Simulation summary

| formula | space group | system | theory | remark | result |
|---|---|---|---|---|---|
| KNaPuCl$_6$ | Cm, no. 8 | - | r2SCAN | doubtful: the cell isn't fully relaxed | magnetic moment 0.44 μB/atom |
| NiAgCu$_2$In$_8$ | C222, no. 21 | $\mathrm{Co_{Cu}}$ defect (next to 8 In and 2 Ni), 1 in every 6 substituted | PBEsol | - | density of states within about 0.4 eV of the Fermi level 0.421 states/eV per atom |
| CdSeO4 | Pmn21 | (100) surface, 9.9 Å film | HSE06@PBE | - | calculated smallest direct gap 4.304 eV |
| Hf$_3$B$_2$Bi | P6$_3$/mmc, no. 194 | $\mathrm{Hf_{i}}^{0}$ defect, 36 atoms per supercell | HSE06 | - | density of states within about 0.4 eV of the Fermi level 0.329 states/eV per atom |
| YZrN2 | R-3m | - | PBEsol | - | elastic constant C13 125.9 GPa; elastic constant C33 414.1 GPa; elastic constant C44 170.1 GPa; Poisson's ratio (Hill average) 0.210; longitudinal speed of sound in a polycrystal 8.002 km/s; transverse speed of sound in a polycrystal 4.848 km/s |
| Ca$_6$SnSiNF | F$\bar{4}$3m, no. 216 | - | HSE06 | - | onset of strong absorption (10 per μm) 1.426 eV; reflectance at 589 nm 34.02 %; refractive index at 589 nm 3.457; extinction coefficient at 589 nm 1.046; refractive index at 193 nm 0.994; extinction coefficient at 193 nm 1.584 |
| Sc$_4$GeO$_8$(110) surface | C2/m, no. 12 | 8.9 Å slab | HISS | - | calculated smallest direct gap 5.765 eV |
| VW$_3$ | Immm, no. 71 | - | HSEsol | - | calculated band gap 0.00 eV |
| BaAgInP$_2$ | C2/m, no. 12 | $\mathrm{V_{Ba}}^{0}$ defect, 30-atom supercell, referenced to the pure elements | SCAN+rVV10 | doubtful: it includes the strain energy of another functional's geometry | formation energy 4.31 eV |
| Co$_2$PtNi$_3$(010) surface | Amm2, no. 38 | 6.4 Å slab | HSEsol | doubtful: the run may have ended in a false, metastable or unconverged electronic or spin state | density of states within about 0.2 eV of the Fermi level 0.237 states/eV per atom; spin polarisation near the Fermi level 6.17 %; largest spin moment on one atom 2.218 μB |
| Sc3ZnGa2 | P4/mmm | Hg substituting for Ga, 1 in 8 | r2SCAN+SOC | - | density of states within about 0.4 eV of the Fermi level 0.560 states/eV per atom |
| LaYAg2 | P4/mmm | (110) surface, 10.3 Å film | SCAN+rVV10 | - | density of states within about 0.2 eV of the Fermi level 0.918 states/eV per atom |